DFT results

dimerized Si(100)-(2×1) with one terminal Si-F bond per dimer atom, etch step (*Si)2(*SiF)SiF + HF(g) → (*Si)2SiF2 + *SiHF (HF breaking the Si-Si dimer bond; biaxially strained by -2%), 1.14 nm² cell by HSE06-D3(BJ)//r²SCAN+rVV10 (remark: not checked against measurements) => binding energy of the reactant to the surface (negative if bound) -0.31 eV, E(product) − E(separated reactants) -1.30 eV
Ge(111), with one H on each top Ge atom, etch step (*Ge)3GeH + HF(g) → (*Ge)2GeHF + *GeH (HF breaking the Ge-Ge back bond), 1.25 nm² cell by rev-vdW-DF2//r²SCAN+rVV10 (remark: not checked against measurements) => binding energy of the reactant to the surface (negative if bound) -0.15 eV, E(product) − E(separated reactants) 0.62 eV